PET-MAD-S 1.6 (machine-learned potential) run on Al4BSb5 (R3m) (remark: without LO-TO splitting) finished: ω_max(Γ) = 527 1/cm
r²SCAN+SOC run on LaCoZn (P-6m2), on the lattice of LaIrZn finished: largest local spin magnetic moment μ_spin = 1.569 Bohr magnetons, maximum magnitude of the site-projected orbital moment = 0.150 Bohr magnetons